{"compound": "InGaZnO4 in the amorphous phase", "system": "O atom (bonded to 3 In and 1 Zn; to 3 In and 1 Ga without the defect; 3.47 Å from the defect) at interstitial H (charge -1; as a hydroxyl; nearest metals Zn at 2.3 Å, Ga at 2.3 Å, In at 2.6 Å, Ga at 2.7 Å and Ga at 3.2 Å)", "method": "r²SCAN", "remark": "such values missed their lab check; a learned potential made the glass; it may ionize in a larger cell; metals trap two of the electrons, and in HSE06 such forms are almost never as stable as charge +1; includes a lasting rearrangement of the glass; the sign means little, as η is near 1", "¹⁷O C_Q [MHz]": -2.09, "quadrupole asymmetry parameter η": 0.98}